Calculated properties

α-Ti, (0001) face, 6.9 Å thick film by WC (remark: doubtful: it includes the strain energy of another functional's geometry) -> surface energy 2.2 J/m² [experimental value: Ti (P63/mmc): mean surface energy = 1.7 J/m²]
VCoCu (Imm2), (010) surface, 3.5 Å film by DFT (PBEsol) -> surface energy 2.9 J/m²
rhombohedral potassium yttrium sulfide (KYS$_2$) (R$\bar{3}$m), (11$\bar{2}$0) face, 4.1 Å thick film by DFT (PBEsol) (remark: doubtful: it includes the strain energy of another functional's geometry) -> surface energy 0.6 J/m²
TaNbRu2 (P4/mmm), (110) surface, 8.7 Å film by MACE-MPA-0 (machine-learned potential) -> surface energy 2.2 J/m²
C49 TiSi$_2$ (Cmcm), (001) face, 5.4 Å thick film by SevenNet-0 (machine-learned potential) -> surface energy 1.5 J/m²
monoclinic scandium indium nitride (Sc$_3$In$_2$N$_5$) (C2/m), (100) face, 9.3 Å thick film by rev-vdW-DF2 (remark: doubtful: it includes the strain energy of another functional's geometry) -> surface energy 3.1 J/m²
tetragonal intermetallic TaNbW$_3$ (I4mm), (110) face, 6.8 Å thick film by MACE-MPA-0 (machine-learned potential) -> surface energy 2.9 J/m²
monoclinic intermetallic BaCa$_5$ (C2/m), (100) face, 9.8 Å thick film by r2SCAN meta-GGA -> surface energy 0.5 J/m²
monoclinic zirconium titanium silicide (ZrTiSi$_2$) (P2$_1$/m), (010) face, 3.7 Å thick film by PW91 (remark: doubtful: it includes the strain energy of another functional's geometry) -> surface energy 1.8 J/m²
trigonal scandium gallium nitride (Sc$_2$GaN$_3$) (P$\bar{3}$m1), (10$\bar{1}$0) face, 10.8 Å thick film by DFT (PBE) (remark: doubtful: it includes the strain energy of another functional's geometry) -> surface energy 2.7 J/m²
monoclinic intermetallic Co$_6$Pd (C2/m), (100) face, 4.2 Å thick film by MEAM (force field) -> surface energy 2.1 J/m²
orthorhombic niobium vanadium nitride (Nb$_2$VN$_3$) (Pmn2$_1$), (100) face, 8.7 Å thick film by DFT (PBE) -> surface energy 2.8 J/m²